Simulation summary

1. gaseous SnH2(iPr), name: dihydrido(isopropyl)tin: ωB97M-V//ωB97X-D3(BJ) ΔE for cation relaxation from the neutral equilibrium structure -0.76 eV, anion relaxation energy (E_relaxed − E_neutral geometry) -0.54 eV